DFT results

* amorphous HfO2 surface at a coverage of 6.7 OH per nm², C atom (bonded to H and 2 C; one of 5 alike) of intact adsorbed PhSH, areal coverage of 0.84 per square nanometer: HSE06 ΔSCF on r²SCAN+rVV10 geometries (remark: its lab check passed, but had no case like this; one small patch, and a learned potential made the glass) C 1s XPS peak position on a binding-energy scale zeroed at the adsorbate-free surface's vacuum level and calibrated with one measured line 289.70 eV
* a-In–Ga–Zn–O with cation ratio In:Ga:Zn = 5:1:6, O atom (bonded to 2 In and 1 Zn; to 4 In without the defect; 2.53 Å from the defect) at interstitial H (charge -1; as H on metal; nearest metals In at 1.9 Å, In at 1.9 Å, In at 2.8 Å, Zn at 3.0 Å and Zn at 3.2 Å): LAK on r²SCAN geometries (remark: such values missed their lab check; a learned potential made the glass; usually not the lowest form at this charge) ¹⁷O quadrupolar coupling constant C_Q -4.04 MHz
* H interstitial in amorphous In-Ga-O (In:Ga = 1:1), charge -1, with H bonded to In at 1.78 Å, Ga at 2.05 Å, In at 2.30 Å, and 2.34 Å from the nearest O: r²SCAN (remark: a learned potential made the glass; this method's wavenumbers just missed their lab check) harmonic ν_max of H 1654 cm^-1, Bader net charge on hydrogen -0.45 e
* tungsten in No. 229, substitutional Os impurity (Os_W): r²SCAN + defect scattering theory residual resistivity per atomic percent in the dilute limit 2.78 μΩ cm per at.%
* fluorinated α-Al2O3(0001) (15.3 bridging F nm⁻²) after exchange of 1.5 O nm⁻² for 2 F apiece, in-plane supercell area: 1.37 nm2: r²SCAN+rVV10 (remark: a rebuilt layer, which a real surface needn't reach) VBM position of the slab on the absolute vacuum scale -9.22 eV, E_CBM − E_vac of the slab -2.59 eV
* Ir in Fm-3m, coherent twin boundary on (111), under 3% tensile strain along the plane's normal, counting the work against that constant stress: r²SCAN (remark: rough) dilatation normal to the fault plane 0.02 Å
* 4H-silicon carbide, defect pair of a C-on-Si antisite and interstitial H (C_Si–H_i), 4H polytype, charge -1, Cs symmetry, local vibrational mode: the 2nd highest of 3, a bend or wag of H across its bond to C: RPBE at r²SCAN's lattice harmonic frequency 1321 cm^-1
* substitutional Cl on the O site in amorphous Ga-Zn-O (Ga:Zn = 5:1), site: O, original bonds: O–Ga 1.84 Å, O–Ga 1.92 Å, O–Ga 1.96 Å: HSE06 (remark: a learned potential made the glass; not checked against measurements; one site in one model) O vacancy filling energy relative to ½Cl2 (q = 0 empty, q = +1 filled, E_F at the CBM, negative if exothermic) -1.34 eV, O vacancy filling energy relative to ½Cl2 (q = +2 empty, q = +1 filled, E_F at the CBM, negative if exothermic) -1.63 eV
* Al(C2H5)2Cl on Al-terminated Al3Ta(110): rev-vdW-DF2 (remark: this method missed its lab check; some starts fell apart, so it may be short-lived) energy of adsorption (negative = exothermic) -1.70 eV, formation energy referenced to solid Al and gas-phase CH4, HCl and H2 0.02 eV
* iridium(III) bromide in No. 12: RPBE//rev-vdW-DF2 (remark: has imaginary modes; on a k-mesh that can miss the band edges) calculated E_g 1.47 eV
* carbon in No. 227, interstitial Cl (Cl_i), defects of charge -1, ignoring scattering from mobile carriers: PBEsol (partly with r²SCAN force constants) + T-matrix and Boltzmann transport (remark: the same calculation in r2SCAN missed its lab check on dopants that give free carriers; from a small supercell, whose images affect the defect strongly) defect concentration giving Δκ_L/κ_L,0 = −10% at 300 K 1.5e+18 per cm³, defect concentration giving Δκ_L/κ_L,0 = −50% at 300 K 2.1e+19 per cm³
* gallium nitride, As atom occupying a N lattice site (As_N), BTE-RTA at 300 K, neutral defect density of 1e20 cm^-3: PBEsol (partly with r²SCAN force constants) + T-matrix and Boltzmann transport (remark: the same calculation in r2SCAN missed its lab check) phonon frequency f_50 at 50% of the accumulated κ_ph 2.1 THz, phonon mean free path at 50% cumulative thermal conductivity 630 nm
* amorphous InGaO_x (In/Ga = 2/1), O atom (bonded to 2 In and 1 Ga; 3.96 Å from the defect) at interstitial H (charge -1; as a hydroxyl; nearest metals In at 2.5 Å, Ga at 2.5 Å, In at 2.6 Å, In at 2.6 Å and In at 2.9 Å): HSE06 on r²SCAN geometries (remark: such values missed their lab check; a learned potential made the glass; it may ionize in a larger cell; metals trap two of the electrons, and in HSE06 such forms are almost never as stable as charge +1; includes a lasting rearrangement of the glass) ¹⁷O quadrupolar coupling constant C_Q 4.75 MHz
* adsorbed SiCl3I on the Si-terminated (011) facet of IrSi (axes chosen so that b < a < c): detailed balance with unit sticking on r²SCAN+rVV10//rev-vdW-DF2 (remark: the same calculation in rev-vdW-DF2 missed its lab check on binding energies) log10(k_d/s⁻¹) for desorption at 200 °C 9.9, log10(k_d/s⁻¹) for desorption at 300 °C 11.0, log10(k_d/s⁻¹) for desorption at 400 °C 11.7
* silicon, substitutional Mg impurity (Mg_Si), T_d configuration in charge state -2: r²SCAN ⟨d(Mg–Si)⟩ (defect Mg, 4 neighbors, 64-site cell, 1 k-point) 2.487 Å, total magnetic moment (spin contribution) 0 μ_B
* amorphous InZnO_x (In/Zn = 1/1), O atom (bonded to 1 In and 3 Zn; to 2 In and 2 Zn without the defect; 3.82 Å from the defect) at interstitial H (charge -1; as a hydroxyl; nearest metals Zn at 2.5 Å, Zn at 2.6 Å, Zn at 2.7 Å, In at 2.8 Å and Zn at 3.0 Å): r²SCAN (remark: such values missed their lab check; a learned potential made the glass; it may ionize in a larger cell; metals trap two of the electrons, and in HSE06 such forms are almost never as stable as charge +1; includes a lasting rearrangement of the glass) ¹⁷O quadrupolar coupling constant C_Q -2.96 MHz, asymmetry parameter η of the electric field gradient tensor 0.84
* Ni(CH2CHCH2)2* + H* → Ni(CH2CHCH2)* + CH3CHCH2* on δ-Ni2Si(100) (Ni termination, b < a < c): harmonic transition-state theory on rev-vdW-DF2 (remark: this method missed its lab check on barriers; the barrier may be far too high, as the path may not begin at the reactant's lowest pose) log₁₀(k_1/s⁻¹), forward step, per site with θ = 1 for each adsorbed reactant, T = 200 °C 6.2, log₁₀(k_1/s⁻¹), forward step, per site with θ = 1 for each adsorbed reactant, T = 300 °C 7.4, log₁₀(k_1/s⁻¹), forward step, per site with θ = 1 for each adsorbed reactant, T = 400 °C 8.2, log₁₀(k_−1/s⁻¹), reverse step, per site with θ = 1 for each reacting adsorbate, T = 300 °C 1.2
* additional Co atom in carbon-doped oxide (SiCOH) with one methyl per Si atom, charge state 0, averaged over the lowest-energy site in each cell: r²SCAN (remark: the glass is a bond-switching model) Bader partial charge of cobalt 0.84 e, total spin moment M_tot 2.3 μ_B
* Ta at the (10-12)[1-210] symmetric tilt boundary in hexagonal close-packed Ru, on Ru sites, solute coverage 1.46 atoms/nm²: LAK + Landauer transport (remark: the same calculation in r2SCAN missed its lab check on pure metals' clean boundaries; may not be converged) solute-induced increase in specific grain boundary resistance 0.006 fΩ m², area-specific resistance 0.556 fΩ m², mean reflection coefficient for electrons 49.3 %, areal Landauer conductance 0.8870 ×10¹⁵ S/m²
* elementary step AlCl3I* → AlCl3* + I* on the Al-terminated (110) surface of γ-TiAl: harmonic transition-state theory on RPBE//rev-vdW-DF2 log10(k_f/s⁻¹) at 200 °C 3.6, log10(k_f/s⁻¹) at 300 °C 5.1, log10(k_f/s⁻¹) at 400 °C 6.1, log₁₀(k_−1/s⁻¹), reverse step, per site with θ = 1 for each reacting adsorbate, T = 300 °C 0.7
* clean Cu(111) surface, reaction [C4H9S]* + Hf(OiPr)4 → OiPr* + [C4H9S]Hf(OiPr)3 (Hf(OiPr)4 = tetraisopropoxohafnium) at a full inhibitor layer of butanethiol (bound by BuSH → C4H9S* + ½ H2; 6.1 per nm²), less one molecule per cell,, 1.48 nm² supercell, gas pressure 10 Pa: transition-state theory on rev-vdW-DF2//r²SCAN+rVV10 (remark: not checked against measurements; a higher saddle may lie on the way; a surface atom is drawn up, over an unknown barrier; an inhibitor lifts off the surface, over an unknown barrier; from a constrained structure, not a true saddle; the true top may be higher; with estimated vibrations) log10 of the forward rate constant from the adsorbed state (s⁻¹) at 250 °C -15.3
* pristine RuAl (110) facet, surface Ru atom (bonded to H, 6 Al and 4 Ru; level with the adsorbate-free surface's top heavy atom; one of 2 alike) beside reacted SiH2Cl2 (split into ClSi (on Ru), 2 × H (on Ru) and Cl (on Al and Ru)), areal coverage of 1.00 per square nanometer: PBEsol ΔSCF on r²SCAN+rVV10 geometries (remark: its lab check passed, but had no case like this; other products may be lower) Ru 3d5/2 BE shift from the substrate signal -0.05 eV
* amorphous SiO2 network, one NH3 molecule, single-cell bottleneck in a ring containing 9 silicon and 9 oxygen atoms, center-to-nearest-atom distance 1.99 Å in the pristine glass, closest approach 2.14 Å between H and O: transition-state theory on r²SCAN+rVV10 (remark: not checked against measurements; a learned potential made the glass; a lower path may be missing; uncertain by an order of magnitude or more; a real film may be far more permeable) log10 of that cell's dilute-gas permeability in mol/(m s Pa) at 200 °C -18.4, log10 of that cell's dilute-gas permeability in mol/(m s Pa) at 400 °C -17.5, log10 of that cell's dilute-gas permeability in mol/(m s Pa) at 900 °C -16.5
* diffusion of the N vacancy along the (10-12) twin boundary in WC-type TaN: PBEsol (remark: not checked against measurements) migration barrier along [1-210] 2.49 eV, migration barrier along [10-1-1] 3.72 eV, excess migration barrier over bulk for the easiest direction -1.40 eV, migration barrier in the easiest direction minus the bulk's, plus the segregation energy -3.19 eV